* GaMnZr (Amm2): r²SCAN formation energy from the elements -0.44 eV/atom
* Ag2Sc5 (Ibam): r²SCAN formation energy from the elements -0.10 eV/atom
* ScFeIn2 (Cmcm): r²SCAN formation energy from the elements -0.14 eV/atom
* Lu4Ni13C4 (Cmmm): r²SCAN formation energy from the elements -0.34 eV/atom